DFT (PBE) run on cubic Al1 Ga3 Sb4 (P-43m, #215), ε = +2.4% along [111], all other strain components zero finished: nearest-neighbor distance averaged over all atoms = 2.707 angstrom, minimum distance from Sb to its nearest neighbors = 2.707 angstrom, distance from antimony to the furthest atom in its first coordination sphere = 2.736 angstrom
r2SCAN meta-GGA run on monoclinic C7 Ge5 (Cm, #8), (010) in-plane biaxial strain of -2.25%, no out-of-plane cell relaxation finished: nearest-neighbor distance averaged over all atoms = 1.738 angstrom, minimum distance from C to its nearest neighbors = 1.336 angstrom, distance from carbon to the furthest atom in its first coordination sphere = 2.195 angstrom